First-principles data

Compound	Symmetry	System	Method	Remark	Work-function shift Δφ with respect to the clean surface [eV]
titanium nitride	Fm-3m, No. 225	atomic Cl_ads on the (100) face, unreconstructed, with the step along [010], on the vicinal (501) surface with terraces 10.5 Å wide, one Cl per 8.4 Å of step, with Cl at the step, bonded to 1 Ti of the step's edge and 1 Ti of the step's foot	PBEsol	converged only to about 0.04 eV	0.57
ruthenium	P63/mmc, No. 194	atomic I_ads on the (0001) face, unreconstructed, with the A step (close-packed, with a square microfacet), on the vicinal (01-19) surface with terraces 10.5 Å wide on average, between A and B steps in turn, one I per 8.1 Å of step, with I in the terrace's middle, in an fcc hollow, bonded to 3 Ru of the terrace	PBEsol	converged only to about 0.04 eV	-0.19
aluminum	Fm-3m, No. 225	atomic C_ads on the (111) face, unreconstructed, with the B step (close-packed, with a triangular microfacet), on the vicinal (332) surface with terraces 13.1 Å wide, one C per 8.5 Å of step, with C in the terrace's middle, bonded to 3 Al of the terrace and 1 Al beneath the surface	PBEsol	converged only to about 0.04 eV	-0.04
copper	Fm-3m, No. 225	solute element Pb at the (111)-oriented free surface, unreconstructed, with the B step (close-packed, with a triangular microfacet), on the vicinal (332) surface with terraces 11.7 Å wide, one Pb per 7.6 Å of step, with Pb attached to the step as an adatom	PBEsol	converged only to about 0.04 eV	-0.16
Co	Fm-3m	solute Si on the (111) surface, unreconstructed, with the B step (close-packed, with a triangular microfacet), on the vicinal (332) surface with terraces 11.3 Å wide, one Si per 7.3 Å of step, with Si in place of a step-edge Co atom	PBEsol	converged only to about 0.04 eV	0.08
ruthenium aluminide	Pm-3m, No. 221	atomic O_ads on the (110) face, unreconstructed, with the step along [1-11], on the vicinal (5 4 -1) surface with terraces 10.9 Å wide, one O per 10.3 Å of step, with O in the terrace's middle, bonded to 1 Al of the terrace and 2 Ru of the terrace	PBEsol	converged only to about 0.04 eV	0.08